Computed values

Formula; Symmetry; Case; Method; Remark; Result
Ti2NbSi2; P4/mbm; -3% uniaxial strain along [110]; OFR2; -; average volume per atom 15.0 Å3/atom
hexagonal Al3CuNiLiY3; #174; -; MS2; doubtful: it includes the strain energy of another functional's geometry; enthalpy of formation -0.41 eV per atom
Ti2GeC MAX phase; -; -; HSE06; -; enthalpy of formation -0.94 eV per atom
cubic InCo2Mg; #225; -; LDA; -; "electronic density of states near the Fermi level (within about 0.2 eV) 0.911 states/eV per atom; ⟨v_F⟩ 2.709 10⁵ m/s; G_VRH 81.29 GPa; Hill-averaged Young's modulus 206.4 GPa; elastic stiffness c11 216.8 GPa; elastic stiffness c12 115.6 GPa"
orthorhombic ZnPd3O6; #65; -; PBEsol; without LO-TO splitting; maximum zone-center phonon frequency (no LO-TO splitting) 727 cm^-1
orthorhombic Ag2MgSiSe4; #31; -; r2SCAN; -; "D_calc 4.831 g/cm3; mean NN distance 2.402 Å; unit cell dimension a 7.985 Å; b-axis length 7.334 Å; unit-cell edge length c 6.856 Å; mean distance between the silver site and the 4 closest atoms 2.657 Å"
tetragonal AuNiCaSi2; #119; -; HSE06; -; B_0 109 GPa
cubic Fe3V; #221; -0.5% uniaxial strain parallel to [111]; r2SCAN-L; doubtful; magnetic moment per atom 1.19 μB per atom
triclinic K2SrSiS3Se; #1; -; rev-vdW-DF2; -; harmonic mean of the directional hole effective masses 1.347 m₀
monoclinic AlGaIn3N5; #8; at p = 4 GPa; HSE06; -; average volume per atom 13.1 Å3/atom
monoclinic WNbS4; #10; -; GFN1-xTB (tight binding); -; average volume per atom 15.7 Å3/atom
1T-PtS2; P-3m1; +3% biaxial strain in the (10-10) plane; HISS; -; calculated minimum direct band gap 2.059 eV